First-principles data

CaNiCu (Cm) / r²SCAN / lightness (L*): 79 / a* coordinate in CIELAB color space: 0.00 / b* (CIELAB color): 2 / C*: 2
YPt2Ga2 (I4/mmm) / r²SCAN / lightness (L*): 82 / a* coordinate in CIELAB color space: 6 / b* (CIELAB color): 27 / C*: 27
intermetallic Pt₆CuGa₂ (P4₂/mnm, tetragonal) / r²SCAN / lightness (L*): 82 / a* coordinate in CIELAB color space: 1 / b* (CIELAB color): 5 / C*: 5
Y4CuZn2Ga (R-3m) / r²SCAN / lightness (L*): 75 / a* coordinate in CIELAB color space: 0.00 / b* (CIELAB color): 0.00 / C*: 1
intermetallic Ba₆AuZn₅ (Cmmm, orthorhombic) / r²SCAN / lightness (L*): 79 / a* coordinate in CIELAB color space: -5 / b* (CIELAB color): -6 / C*: 8
intermetallic LaZn₅ (Cmmm, orthorhombic) / r²SCAN / lightness (L*): 88 / a* coordinate in CIELAB color space: -1 / b* (CIELAB color): 3 / C*: 3
barium palladium gold phosphide Ba₂Pd₆AuP (C2/m, monoclinic) / r²SCAN / lightness (L*): 76 / a* coordinate in CIELAB color space: 1 / b* (CIELAB color): 1 / C*: 1
La3Ru2Ga9 (Immm) / r²SCAN / lightness (L*): 80 / a* coordinate in CIELAB color space: -5 / b* (CIELAB color): 3 / C*: 6
Ti₄BN₂ (Cmcm, orthorhombic) / r²SCAN / lightness (L*): 74 / a* coordinate in CIELAB color space: 3 / b* (CIELAB color): 0.00 / C*: 4
calcium palladium phosphide Ca₂Pd₄P₃ (I-4m2, tetragonal) / r²SCAN / lightness (L*): 72 / a* coordinate in CIELAB color space: 3 / b* (CIELAB color): 6 / C*: 7
intermetallic NbAl (Cmmm, orthorhombic) / r²SCAN / lightness (L*): 77 / a* coordinate in CIELAB color space: 2 / b* (CIELAB color): 6 / C*: 7
samarium zinc germanide Sm₂Zn₆Ge₃ (P-62m, hexagonal) / r²SCAN / lightness (L*): 82 / a* coordinate in CIELAB color space: -1 / b* (CIELAB color): -1 / C*: 2